DFT results

Formula & Space group & Theory & Average hole effective mass [m_0] & experimental value \\
\hline
B3 beryllium telluride & - & r2SCAN, without spin-orbit coupling, averaged at 300 K & 0.41 & - \\
potassium auride & Fm-3m & r2SCAN+rVV10, without spin-orbit coupling, averaged at 300 K, over all directions & 1.98 & - \\
BiHfSbO4S & P21/c & r2SCAN+rVV10, averaged at 300 K & 1.08 & - \\
barium lead titanium oxide (Ba2PbTiO6) & Amm2 & r2SCAN, averaged at 300 K, over all directions & 0.92 & - \\
Tl2NiGeO6 & P21/c & r2SCAN+U, averaged at 300 K & 2.60 & - \\
Ge3SiO8 & Immm & r2SCAN, averaged at 300 K, over all directions & 1.37 & - \\
strontium lead selenide (SrPbSe2) & R-3m & r2SCAN+rVV10, without spin-orbit coupling, averaged at 300 K & 0.43 & - \\
lithium gallium oxide & Cm & r2SCAN, without spin-orbit coupling, averaged at 300 K, over all directions & 2.49 & - \\
Tl2NiMnO6 & R3 & r2SCAN+U, averaged at 300 K & 1.57 & - \\
AlGeSi2Te & R-3m & r2SCAN+rVV10, without spin-orbit coupling, averaged at 300 K, over all directions & 0.38 & - \\
Ca2InGa2GeSi2O12F & P21/m & r2SCAN, averaged at 300 K, over all directions & 5.48 & - \\
ZnO & P4/nmm & r2SCAN+rVV10, averaged at 300 K & 0.82 & ZnO (wurtzite, P63mc): hole mass = 0.59 m_e (single value) \\
HgZn2SbI3 & Pmm2 & r2SCAN+rVV10, without spin-orbit coupling, averaged at 300 K & 0.37 & - \\
lithia & Fm-3m & r2SCAN, averaged at 300 K, over all directions & 2.19 & - \\
NH4AlGeO4 & Cc & r2SCAN, averaged at 300 K, over all directions & 3.50 & - \\
orthorhombic antimony triselenide & - & r2SCAN+rVV10, without spin-orbit coupling, averaged at 300 K, over all directions & 0.91 & - \\
litharge (lead monoxide) & - & r2SCAN+rVV10, averaged at 300 K & 1.99 & - \\
thallium platinum iodide (Tl2PtI6) & P21/c & r2SCAN+rVV10, without spin-orbit coupling, averaged at 300 K & 1.39 & - \\
antifluorite lithium sulphide & Fm-3m & r2SCAN, averaged at 300 K, over all directions & 1.17 & - \\
HgCdAsBr & P2/m & r2SCAN+rVV10, averaged at 300 K & 0.45 & - \\
Fe2HfGe & Fm-3m & r2SCAN+rVV10, without spin-orbit coupling, averaged at 300 K, over all directions & 0.44 & - \\
Ca2OCl2 & P21/c & r2SCAN, averaged at 300 K, over all directions & 6.36 & - \\
rubidium niobium sulfide (RbNbS2) & P63/mmc & r2SCAN+rVV10, without spin-orbit coupling, averaged at 300 K, over all directions & 0.49 & - \\
orthorhombic BiSbSe3 & - & r2SCAN+rVV10, without spin-orbit coupling, averaged at 300 K, over all directions & 1.39 & - \\
bismuth nickel manganese oxide & C2/c & r2SCAN+U, averaged at 300 K & 2.22 & - \\
potassium thallium copper oxide (KTl3Cu4O4) & C2 & r2SCAN+U, without spin-orbit coupling, averaged at 300 K, over all directions & 2.15 & - \\
GaAlGeSiAs2 & P63mc & r2SCAN+rVV10, without spin-orbit coupling, averaged at 300 K, over all directions & 0.51 & - \\
K2SnSi3O9·H2O & P212121 & r2SCAN, averaged at 300 K, over all directions & 9.78 & - \\
NaAgGaAlO4 & Pc & r2SCAN+rVV10, averaged at 300 K & 2.03 & - \\
Zn2InOF5 & P21 & r2SCAN+rVV10, averaged at 300 K & 5.01 & - \\
1T-hafnium diselenide & P-3m1 & r2SCAN+rVV10, without spin-orbit coupling, averaged at 300 K, over all directions & 0.51 & - \\
Sr2TeF2 & I4/mmm & r2SCAN, averaged at 300 K, over all directions & 0.65 & - \\